a-InGaZnO$_{4}$ obtained at a quenching rate of 3 K ps⁻¹, Zn atom (with a share of the trapped electrons; neighbours O at 1.96, 2.21 and 2.31 Å; nearest metal Zn at 2.53 Å; 1.57 Å from the defect) at an O vacancy holding one H (charge -1; as H on metal; the missing O was bonded to 2 Ga and 2 Zn; nearest metals Zn at 1.3 Å, Zn at 1.6 Å, Ga at 2.3 Å, In at 2.8 Å and Ga at 3.2 Å); r²SCAN (remark: not checked against measurements; a learned potential made the glass; it may ionize in a larger cell; metals trap two of the electrons, and in HSE06 such forms are almost never as stable as charge +1; without the cell's charged background, about 0.2 eV higher per unit of positive charge; with the core hole its sign may differ); initial-state Zn 1s core-level shift (CLS) from the mean Zn binding energy in the defect-free film 0.47 eV; Zn 1s binding energy shift in the initial-state approximation, relative to the same atom without the defect 0.23 eV